| formula | system | method | remark | Arrhenius activation energy of the reaction from the adsorbed state at 250 °C [eV] | log10 of the forward rate constant from the adsorbed state (s⁻¹) at 250 °C | log10 of the reverse rate constant in s⁻¹ at 250 °C | lg of the reactive collision probability at the surface at 250 °C |
|---|---|---|---|---|---|---|---|
| amorphous SiO2 with 4.1 OH per nm² | reaction C2H3O2* + H2O → AcOH + OH* at a full inhibitor layer of acetic acid (bound by AcOH + OH* → C2H3O2* + H2O; 3.4 per nm²), 1.45 nm² cell, gas at 10 Pa | transition-state theory on HSE06-D3(BJ)//r2SCAN+rVV10 | r2SCAN+rVV10 missed its lab check on layers' densities and losses; one patch of a glass that a learned potential made; the saddle covers only part of the step; the slab has a lower form | 0.48 | 7.0 | 6.6 | -5.0 |